Simulation summary

Crystal & System & Functional & Voronoi spin population of the atom [electrons] \\
\hline
silicon (Si) & Al–Cr complex (Al_{Si}–Crᵢ), charge +1, spin 2, about Cs symmetry, nucleus: Si with 4 Si at 2.33 to 2.36 Å, 4.88 Å from the atom with the most spin & PBEsol on HSE06 geometries & 0.026 \\